Calculated properties

Calculations on a sheet of SnGeSe4 with PBE+D3(BJ) yield an ionization potential of 5.86 eV.
Calculations on the (100) surface of ThCr2Si2-type ScCo2Si2 (film thickness 7.5 Å) with DFT-PBEsol yield a work function of 4.53 eV.
Calculations on SnGeO4 (Cmmm) with HSE06@PBE yield a calculated widest gap near the Fermi level of 2.765 eV and a calculated gap between filled and empty levels of 2.765 eV.
With HSE06@PBE, we obtain for the (110) surface of InAlN2 (I-42d) (5.0 Å film) a calculated band gap of 1.76 eV. As measured, Al0.5In0.5N (alloy, wurtzite, P63mc) has an optical gap of 2.56 eV (film, sputtered on sapphire, degenerate n-type 10^20-10^21 cm-3, Burstein-Moss shifted).
Calculations on N substituting for O (site 6 of 6) in Hf3ZrO8 (Pmm2) (1 in 16) with DFT-PBE yield a substitution energy of 5.56 eV.
With RPBE, we obtain for the (100) surface of Re2RuPtSi2 (Pmn2_1) (film thickness 7.9 Å) a density of states within about 0.2 eV of the Fermi level of 0.701 states/eV per atom.
Calculations on a neutral C antisite on the Si site (C_Si) in C4Si (R-3m) (supercell size: 70 atoms) with PBE0 yield a calculated widest gap near the Fermi level of 2.930 eV and a calculated gap between filled and empty levels of 2.930 eV.
With r²SCAN+D3(BJ), we obtain for the (11-20) surface of CdZnTe2 (P3m1) (film thickness 11.0 Å) an electron affinity of 3.48 eV.
With DFT-PBEsol, we obtain for the (0001) surface of Ce2O3 (P-3m1) (11.9 Å film) a mean distance to the nearest neighbour of 2.356 Å, a distance between the film's outermost nuclei of 10.18 Å and a shortest distance between two atoms of 2.291 Å.
Calculations on zirconium oxide (ZrO2) (P4_2/nmc) with AM05 yield a calculated widest gap near the Fermi level of 3.995 eV and a calculated gap between filled and empty levels of 3.995 eV. In the lab, ZrO2 (P42/nmc) shows a band gap of 5.8 eV (tetragonal).
Calculations on Cd on the Na site (Cd_Na) in Na2Au (I4/mcm) (site fraction 1/16) with DFT (LDA) yield a substitution energy of 0.02 eV.
With DFT-PBEsol, we obtain for a substitutional W dopant (W_Mo) in body-centered cubic molybdenum (site fraction 1/32) a density of states within about 0.4 eV of the Fermi level of 0.665 states/eV per atom.